Computed values

NiAs-type aluminum monophosphide, Pt_Al, 1 in 18 / DFT (r2SCAN) / N(E) within ~0.4 eV of EF: 0.113 states/eV per atom
Cd4Sn8Zn4O15N (space group Cm) / r2SCAN+rVV10 (remark: doubtful: the moment doesn't fit the electron count, so bands are partly filled on this k-mesh) / highest spin magnetic moment among all atomic sites: 0.116 μB
NbMo2Si6 (space group C222), V substituting for Mo, 1 in 8 / hybrid DFT (HSE06) (remark: doubtful: the average over energy may be far from the value at the Fermi level itself, and can even change the other way) / N(E) within ~0.4 eV of EF: 0.227 states/eV per atom
Ca₃LaZn₈ (space group P3, No. 143), Va_Ca⁰ (next to 3 Ca, 1 La and 12 Zn), 36-atom cell, from the pure elements / hybrid DFT (HSE06) (remark: doubtful: it includes the strain energy of another functional's geometry) / E_form: 1.11 eV